DFT (PBEsol) run on SrLaGa2 (P-1), neutral Ga interstitial, 32-atom cell, from the pure elements finished: energy of formation = 0.36 eV